* Li2Pb2NpO6 (P-3): r²SCAN+rVV10 E_f -2.2 eV/atom
* Co₄CuS₈ (F4̄3m): r²SCAN average Bader charge of Cu 0.62 e, average Bader charge of Co 0.77 e, average Bader charge of S -0.46 e